Calculated properties

vacancy-ordered double perovskite Cs2TeCl6 [Fm-3m] by PBEsol => density 3.549 g cm⁻³, nearest-neighbor distance averaged over all atoms 2.799 Å, lattice constant a 10.43 Å, mean bond length between the Cs site and its 12 nearest neighbours 3.688 Å [lab value: density 3.49 g/cm³ (K2PtCl6 type, 298 K, pycnometry in toluene), a = 10.447 Å (cubic, X-ray diffraction)]